DFT results

Within PET-MAD-S 1.6 (machine-learned potential), ordered Cu3Si0.5Ge0.5 [Pmm2] (1:1 superlattice) is found to have an elastic Debye temperature of 375.1 K.